First-principles data

Li5PaO5 (lithium protactinium oxide) (C2/m, #12) by r2SCAN => E above hull 19 meV/atom, cohesion energy 5.22 eV atom⁻¹, theoretical density 4.54 g/cc, spin-orbit-corrected formation energy per atom -2.643 eV atom⁻¹